Formula & Case & Method & Shortest center-to-ligand Ta-F distance [angstrom] & Maximum Ta–F distance (central atom to ligand) [angstrom] & r(Ta-P) [angstrom] & F-Ta-F bond angle (min.) [deg] & Widest F–Ta–F angle [deg] & Smallest F–Ta–P bond angle [deg] \\
\hline
gaseous TaF5(PMe3) & name: pentafluoro(trimethylphosphine)tantalum & ωB97X-D3(BJ) & 1.876 & 1.892 & 2.663 & 89 & 164 & 81 \\